Calculated properties

the tetragonal SnSrP (100) surface (P4/nmm, No. 129) (slab thickness = 6.5 Å) was studied in PET-OMAD-S (machine-learned potential), where its surface energy γ equals 0.7 J/m^2.

the rhombohedral SnGeSSe (11-20) surface (R3m, No. 160) (slab thickness = 6.0 Å) was studied in r²SCAN+rVV10, where its valence band maximum below the vacuum level equals 5.1 eV.